With r²SCAN, we obtain for Y3Ag3Zn8 (Immm) a ΔH_f of -0.3 eV/atom. With r2SCAN+rVV10, we obtain for CuRuBr6 (C2/m, no. 12) a ΔH_f of -0.4 eV/atom. Calculations on CaLaPtZn (Amm2) with r²SCAN yield a ΔH_f of -0.8 eV/atom. Calculations on Mg2PdBi (P4/mmm) with r²SCAN yield a ΔH_f of -0.4 eV/atom. Calculations on CaEu2V2O8 (R-3m, no. 166) with r²SCAN yield a ΔH_f of -3.1 eV/atom. With r2SCAN+rVV10, we obtain for Nb2PdTe6 (C2/m, no. 12) a ΔH_f of -0.5 eV/atom. Calculations on Fe8RhS8 (Fmmm, no. 69) with r²SCAN yield a ΔH_f of -0.5 eV/atom. With r²SCAN, we obtain for LaTc2C2 (Fddd, no. 70) a ΔH_f of -0.2 eV/atom. Calculations on SrCu2GaAl (Imm2, no. 44) with r²SCAN yield a ΔH_f of -0.2 eV/atom. With r2SCAN+rVV10, we obtain for DyAg(C2O4)(SO4)·H2O (C2/m) a ΔH_f of -1.7 eV/atom. Calculations on Li6Y(BO3)3 (P21/c, no. 14) with r²SCAN yield a ΔH_f of -2.7 eV/atom. With r²SCAN, we obtain for Zn (C2/m) a ΔH_f of 0.0 eV/atom. With r2SCAN+rVV10, we obtain for CaSb3O4Br3 (I4mm) a ΔH_f of -1.6 eV/atom. Calculations on Fe2CoZnN (P4/mmm, no. 123) with r²SCAN yield a ΔH_f of -0.1 eV/atom. Calculations on La2Ti3VO10 (C222, no. 21) with r2SCAN+U yield a ΔH_f of -3.4 eV/atom. With r2SCAN+rVV10, we obtain for SrU2S6 (P-31m, no. 162) a ΔH_f of -1.7 eV/atom. With r²SCAN, we obtain for Zr5Ni2Sb (I4/mcm, no. 140) a ΔH_f of -0.5 eV/atom. Calculations on BaMoO3(SeO3) (P21/c) with r²SCAN yield a ΔH_f of -2.1 eV/atom. With r²SCAN, we obtain for Ti2TaRu3 (P4/mmm, no. 123) a ΔH_f of -0.7 eV/atom. With r2SCAN+rVV10, we obtain for K2GaI3 (Immm) a ΔH_f of -1.2 eV/atom. Calculations on LiTl2MnF6 (I4/mmm, no. 139) with r2SCAN+U yield a ΔH_f of -2.6 eV/atom. Calculations on La4Co3RuSi4 (P-4m2, no. 115) with r²SCAN yield a ΔH_f of -0.7 eV/atom. Calculations on LaPd4As2 (P42/mnm, no. 136) with r²SCAN yield a ΔH_f of -0.8 eV/atom. With r²SCAN, we obtain for Pd4Cu5Sb (P-1, no. 2) a ΔH_f of -0.2 eV/atom. Calculations on SrAu6Ge2 (P4/mmm) with r²SCAN yield a ΔH_f of -0.3 eV/atom. With r2SCAN+rVV10, we obtain for RbAgSnBr4 (P21/m, no. 11) a ΔH_f of -1.0 eV/atom. With r²SCAN, we obtain for Pt2Cu3Ga (C2/c) a ΔH_f of -0.3 eV/atom. With r²SCAN, we obtain for Ca2Ni6SiP (R-3m, no. 166) a ΔH_f of -0.5 eV/atom. Calculations on ZnMnRuO6 (P42nm) with r2SCAN+U yield a ΔH_f of -1.4 eV/atom. With r2SCAN+rVV10, we obtain for La5SbSe4 (I4/mmm, no. 139) a ΔH_f of -2.1 eV/atom. With r2SCAN+U, we obtain for NiGe(BO3)2 (R-3) a ΔH_f of -2.2 eV/atom. With r²SCAN, we obtain for HfTi2Ga4 (I4/mmm) a ΔH_f of -0.5 eV/atom.